Simulation summary

According to HSE06, BaSr$_{3}$SnS$_{5}$ (space group Cm) (remark: doubtful) has a reflectance at 589 nm of 28.02 %, a refractive index at 589 nm of 3.244 and an extinction coefficient at 589 nm of 0.120.

At the PBEsol level, nickel on a lattice site (NiC) in diamond (C) (1 in 54) (remark: doubtful: the moment doesn't fit the electron count, so bands are partly filled on this k-mesh) shows a reflectance at 589 nm of 14.56 %, a refractive index at 589 nm of 2.234, an extinction coefficient at 589 nm of 0.011, a refractive index at 193 nm of 2.903 and an extinction coefficient at 193 nm of 0.405.

According to r2SCAN, Co$_{10}$CuNi (space group Cm) has a reflectance at 589 nm of 67.92 %, a refractive index at 589 nm of 3.290 and a refractive index at 193 nm of 1.258.

At the PBEsol level, TiAl$_{3}$Ir$_{4}$Co$_{16}$ (space group P$\bar{4}$3m) (remark: doubtful) shows a reflectance at 589 nm of 63.13 %, a refractive index at 589 nm of 3.374, an extinction coefficient at 589 nm of 4.180, a refractive index at 193 nm of 1.492 and an extinction coefficient at 193 nm of 1.841.

According to PBEsol, MgInGa4O8 (space group F-43m) has a reflectance at 589 nm of 2.865 %, a refractive index at 589 nm of 1.212, an extinction coefficient at 589 nm of 0.313, a refractive index at 193 nm of 2.170 and an extinction coefficient at 193 nm of 0.498.

At the LAK level, B2 RuAl (space group Pm-3m) (remark: doubtful) shows a reflectance at 589 nm of 52.49 %, a refractive index at 589 nm of 0.936 and an extinction coefficient at 589 nm of 2.033.

According to r2SCAN, ordered BaTa$_{0.5}$Nb$_{0.5}$O$_{3}$ (space group Fm$\bar{3}$m) has a reflectance at 589 nm of 15.94 % and a refractive index at 193 nm of 2.374.

According to PBEsol, PtAg$_{3}$ (space group Pm$\bar{3}$m) has a reflectance at 589 nm of 61.82 %, a refractive index at 589 nm of 1.940, an extinction coefficient at 589 nm of 3.418, a refractive index at 193 nm of 1.200 and an extinction coefficient at 193 nm of 1.316.

At the r2SCAN level, BaSrOsRhO$_{6}$ (space group R3) shows a reflectance at 589 nm of 40.24 %, a refractive index at 589 nm of 2.222, an extinction coefficient at 589 nm of 2.119, a refractive index at 193 nm of 1.585 and an extinction coefficient at 193 nm of 0.900.

According to MVS, ordered Ta$_{0.75}$Nb$_{0.25}$Se$_{0.25}$S$_{2.75}$ (space group Pm) has a reflectance at 589 nm of 36.32 %, a refractive index at 589 nm of 3.880, an extinction coefficient at 589 nm of 0.747, a refractive index at 193 nm of 2.058 and an extinction coefficient at 193 nm of 2.180.

At the PBEsol level, Sr2Pd3Au3Ga2 (space group C2/m) shows a reflectance at 589 nm of 63.24 % and an extinction coefficient at 193 nm of 1.269.

At the r2SCAN level, ScPdSn (space group P$\bar{6}$2m) shows a reflectance at 589 nm of 52.08 %, a refractive index at 589 nm of 3.780, an extinction coefficient at 589 nm of 2.950, a refractive index at 193 nm of 1.353 and an extinction coefficient at 193 nm of 2.163.

At the LAK level, ordered Li$_{2}$RhAl$_{0.5}$Ga$_{0.5}$ (space group P$\bar{4}$m2) shows a reflectance at 589 nm of 67.19 %, a refractive index at 589 nm of 1.724 and an extinction coefficient at 193 nm of 1.139.

According to optB88-vdW, SnPbSeTe (space group I$\bar{4}$m2) has a reflectance at 589 nm of 68.79 %, a refractive index at 589 nm of 4.819, an extinction coefficient at 589 nm of 5.282, a refractive index at 193 nm of 1.366 and an extinction coefficient at 193 nm of 1.456.

At the r2SCAN level, iridium at the molybdenum position (IrMo) in BaMoO$_{4}$ (space group C2/c) (1 in 4) shows a reflectance at 589 nm of 13.28 %, a refractive index at 589 nm of 2.147, an extinction coefficient at 589 nm of 0.000, a refractive index at 193 nm of 2.104 and an extinction coefficient at 193 nm of 0.662.

At the PBEsol level, TiMo$_{3}$Ge$_{8}$ (space group Pm) shows a reflectance at 589 nm of 47.98 %, a refractive index at 589 nm of 4.741, an extinction coefficient at 589 nm of 1.868, a refractive index at 193 nm of 1.586 and an extinction coefficient at 193 nm of 3.143.

At the PBEsol level, neutral gold on the silver site (AuAg) in Au$_{3}$Ag (space group Pmm2) (32-atom cell) shows a reflectance at 589 nm of 68.18 %, a refractive index at 589 nm of 1.176, an extinction coefficient at 589 nm of 3.170, a refractive index at 193 nm of 1.459 and an extinction coefficient at 193 nm of 1.323.

According to SCAN+rVV10, Co substituting for Ni in CeNi2Ge2 (space group I4/mmm) (25% Co) (remark: doubtful) has a reflectance at 589 nm of 44.30 %, a refractive index at 589 nm of 2.519, an extinction coefficient at 589 nm of 2.389, a refractive index at 193 nm of 1.875 and an extinction coefficient at 193 nm of 2.350.

At the r2SCAN level, Mg2Zr2PdAuIn2 (space group P-4m2) shows a reflectance at 589 nm of 42.96 %, a refractive index at 589 nm of 2.817, an extinction coefficient at 589 nm of 2.277, a refractive index at 193 nm of 1.399 and an extinction coefficient at 193 nm of 2.534.

At the PBE0-1/3 level, TiTeSe$_{4}$O$_{12}$ (space group P$\bar{1}$) shows a reflectance at 589 nm of 10.95 %, a refractive index at 589 nm of 1.989, an extinction coefficient at 589 nm of 0.000, a refractive index at 193 nm of 2.172 and an extinction coefficient at 193 nm of 1.266.

According to LAK, PtAuB$_{2}$ (space group F222) has a reflectance at 589 nm of 38.99 %, a refractive index at 589 nm of 1.719, a refractive index at 193 nm of 1.675 and an extinction coefficient at 193 nm of 1.797.

According to rev-vdW-DF2, WReS$_{2}$Se$_{2}$ (space group Cm) has a reflectance at 589 nm of 36.51 %, a refractive index at 589 nm of 3.819, an extinction coefficient at 589 nm of 0.917, a refractive index at 193 nm of 1.786 and an extinction coefficient at 193 nm of 2.373.

According to PBEsol, strontium at the potassium position (SrK) in KIn$_{2}$ClBr$_{2}$ (space group I4/mmm) (1 in 5) has a reflectance at 589 nm of 18.07 %, a refractive index at 589 nm of 2.427, an extinction coefficient at 589 nm of 0.324, a refractive index at 193 nm of 1.435 and an extinction coefficient at 193 nm of 1.175.

According to PBEsol, Hf3Zr3CoIn2 (space group P-62m) has a reflectance at 589 nm of 50.88 %, a refractive index at 589 nm of 3.021, an extinction coefficient at 589 nm of 2.904, a refractive index at 193 nm of 1.497 and an extinction coefficient at 193 nm of 2.063.

At the M06-2X level, Ag$_{2}$CdSnTeS$_{2}$Se (space group Cm) shows a reflectance at 589 nm of 16.45 %, a refractive index at 589 nm of 2.365, an extinction coefficient at 589 nm of 0.000, a refractive index at 193 nm of 2.778 and an extinction coefficient at 193 nm of 0.888.

At the WC+SOC level, zinc-blende HgTe shows a reflectance at 589 nm of 37.71 %, a refractive index at 589 nm of 2.944, an extinction coefficient at 589 nm of 1.831, a refractive index at 193 nm of 1.412 and an extinction coefficient at 193 nm of 1.930. Experimentally, it has a refractive index of 3.7.

At the PBEsol level, ordered Zr$_{0.5}$Ti$_{2.5}$Fe$_{2}$Cu (space group I4/mmm) shows a reflectance at 589 nm of 54.10 %, a refractive index at 589 nm of 3.705, an extinction coefficient at 589 nm of 3.186, a refractive index at 193 nm of 0.851 and an extinction coefficient at 193 nm of 2.400.

According to r2SCAN, Cs$_{2}$AgCuCl$_{6}$ (space group I4/mmm) has a reflectance at 589 nm of 14.19 %, a refractive index at 589 nm of 1.118, an extinction coefficient at 589 nm of 0.852, a refractive index at 193 nm of 2.000 and an extinction coefficient at 193 nm of 0.301.

At the PBEsol level, a neutral vacant aluminum site (VAl) (next to 4 As) in Al$_{3}$PAs$_{2}$ (space group I$\bar{4}$m2) (30-atom cell) (remark: doubtful) shows a reflectance at 589 nm of 24.77 %, a refractive index at 589 nm of 2.961, an extinction coefficient at 589 nm of 0.235, a refractive index at 193 nm of 1.095 and an extinction coefficient at 193 nm of 2.511.

At the WC level, BaInBi$_{4}$ (space group F$\bar{4}$3m) shows a reflectance at 589 nm of 65.84 %, a refractive index at 589 nm of 2.258, an extinction coefficient at 589 nm of 3.978, a refractive index at 193 nm of 0.592 and an extinction coefficient at 193 nm of 1.822.

At the r2SCAN level, W$_{4}$Ta$_{7}$Mo$_{5}$ (space group P$\bar{4}$3m) shows a reflectance at 589 nm of 51.04 %.

According to r2SCAN, SrPd$_{3}$Ga (space group P4/nmm) has a reflectance at 589 nm of 59.79 %, a refractive index at 589 nm of 1.971, a refractive index at 193 nm of 0.963 and an extinction coefficient at 193 nm of 1.168.